gaseous SbCl3(OH2), name: aquatrichloroantimony by binary-encounter-Bethe (BEB) theory on Hartree-Fock orbitals with an ωB97M-V threshold (remark: not checked against measurements) => maximum total electron-impact ionization cross section 15.2 Å², incident electron energy at maximum ionization cross section 71 eV
gaseous ZrOBr, name: bromooxozirconium by binary-encounter-Bethe (BEB) theory on Hartree-Fock orbitals with an ωB97M-V threshold (remark: not checked against measurements; Hartree-Fock's electronic state may differ from DFT's) => maximum total electron-impact ionization cross section 10.2 Å², incident electron energy at maximum ionization cross section 66 eV